vacant O site near the boundary between non-crystalline ZrO2 and non-crystalline SiO2, at a depth of 0.3 Å in amorphous ZrO2 from interface 1 / TASK (remark: one site in one model; a metastable level in HSE06; the same calculation in HSE06 missed its lab check) / transition level above valence band of amorphous ZrO2 (+1/0): 2.06 eV
interstitial O near the interface of amorphous ZrO2 on amorphous Al2O3, 5.3 Å into the amorphous ZrO2 from interface 1, bonded to 1 O + 2 Zr at charge +2, bonded to 3 Zr at charge -2 / TASK (remark: one site in one model; the glass itself may hold the carrier; not converged with the cell's size; its depth differs with its charge; the same calculation in HSE06 missed its lab check) / transition level above valence band of amorphous ZrO2 (0/-2): 0.80 eV